formula; system; method; remark; result
DB_As (back bonds to two Ga) near the interface between Al2O3 and (001)-oriented GaAs with As termination; 0.7 Å into the GaAs from interface 1, the upper As-terminated (001) face of GaAs against Al2O3, total charge 0, reaction: As-H → H in one of that atom's back bonds; HSE06 + transition-state theory with a kT/h prefactor; "one path at one site in one model; the bonds that change differ from those named; not checked against measurements"; "log10 of the zero-point-corrected forward rate per second (at 125 °C) -8.3; log10 of the zero-point-corrected forward rate per second (at 400 °C) 0.6"
an O vacancy near the interface of monoclinic HfO2(001) on amorphous SiO2; 0.6 Å into the amorphous SiO2 from interface 1, total charge +2, reaction: H in the O vacancy + H on a nearby anion → the vacancy + H2; r2SCAN + transition-state theory with a kT/h prefactor; "one path at one site in one model; not checked against measurements"; "log10 of the zero-point-corrected forward rate per second (at 125 °C) 6.1; log10 of the zero-point-corrected forward rate per second (at 400 °C) 9.1; log10 of the zero-point-corrected reverse rate per second (at 125 °C) -5.5; log10 of the zero-point-corrected reverse rate per second (at 400 °C) 2.3"